First-principles data

With r2SCAN0, we obtain for Hf3SiO8 [No. 215] a calculated minimum vertical gap between the valence and conduction bands of 7.24 eV, a ρ of 9.32 g cm⁻³ and an energy relative to competing phases of 71 meV atom⁻¹.